Calculated properties

r²SCAN gives MoTiSi (P3m1) an elastic constant C44 of 56.07 GPa, a Drude plasma energy (mean over directions) of 3.752 eV, a Drude plasma energy (in the basal plane) of 3.907 eV, a Drude plasma energy (along c) of 3.423 eV, a resistivity times mean free path, ρλ (mean over directions) of 16.00 10⁻¹⁶ Ω m² and a resistivity times mean free path, ρλ (in the basal plane) of 13.51 10⁻¹⁶ Ω m².

PBEsol predicts that B2 AlRh (Pm-3m) has an elastic constant C44 of 120.3 GPa, a Poisson's ratio (Hill average) of 0.297, a longitudinal speed of sound in a polycrystal of 6.497 km/s, a transverse speed of sound in a polycrystal of 3.491 km/s and an elastic Debye temperature of 491.8 K.

When CsBr (CsCl structure, Pm-3m) at ambient pressure is measured, the longitudinal speed of sound is 2.464 km/s (polycrystal, derived from elastic constants and density, VRH average) and the Debye temperature is 136.5 K (300 K, from elastic constants, Hill average of single-crystal constants). When CsBr (CsCl type, Pm-3m) at ambient pressure is measured, the transverse speed of sound is 1.408 km/s (single crystal, 298 K, Hill average of single-crystal constants, ultrasonic pulse). When CsBr (Pm-3m) at ambient pressure is measured, the Poisson's ratio is 0.263 (298 K, adiabatic, Hill average of single-crystal elastic constants, ultrasonic). When CsBr (cubic, Pm-3m) at ambient pressure is measured, the C44 is 7.49 GPa (single crystal, 298 K). PBE predicts that B2 CsBr (at 4 GPa) has an elastic constant C44 of 16.88 GPa, a Poisson's ratio (Hill average) of 0.288, a longitudinal speed of sound in a polycrystal of 3.139 km/s, a transverse speed of sound in a polycrystal of 1.712 km/s and an elastic Debye temperature of 174.4 K.

PBEsol predicts that fluorite-type Ga2Pt (Fm-3m) has an elastic constant C44 of 29.09 GPa, a Drude plasma energy (mean over directions) of 8.246 eV, a resistivity times mean free path, ρλ (mean over directions) of 8.103 10⁻¹⁶ Ω m², a Poisson's ratio (Hill average) of 0.417, a longitudinal speed of sound in a polycrystal of 3.863 km/s and a transverse speed of sound in a polycrystal of 1.458 km/s.

PET-OMat-S (machine-learned potential) predicts that Mo2NbCN2 (P-6m2) has an elastic constant C44 of 198.5 GPa, a Poisson's ratio (Hill average) of 0.241, a longitudinal speed of sound in a polycrystal of 8.561 km/s, a transverse speed of sound in a polycrystal of 5.000 km/s and an elastic Debye temperature of 752.7 K.

PBEsol gives rutile-type OsO2 an elastic constant C44 of 103.3 GPa and a Poisson's ratio (Hill average) of 0.363.

In the lab, Pb (Fm-3m) shows a C44 of 14.4 GPa (single crystal, 293 K, ultrasonic), a Poisson's ratio of 0.43 (298 K), a longitudinal speed of sound of 2050 m/s (293 K, bulk), a transverse speed of sound of 710 m/s (fcc, 293 K) and a Debye temperature of 86 K (average value). PBEsol predicts that face-centered cubic Pb has an elastic constant C44 of 19.76 GPa, a Poisson's ratio (Hill average) of 0.380, a longitudinal speed of sound in a polycrystal of 2.358 km/s, a transverse speed of sound in a polycrystal of 1.039 km/s and an elastic Debye temperature of 112.3 K.

PET-OMat-S+D3(BJ) (machine-learned potential) predicts that ZnAgPS4 (I-4) has an elastic constant C44 of 19.64 GPa, a Poisson's ratio (Hill average) of 0.341, a longitudinal speed of sound in a polycrystal of 3.973 km/s, a transverse speed of sound in a polycrystal of 1.952 km/s and an elastic Debye temperature of 234.9 K.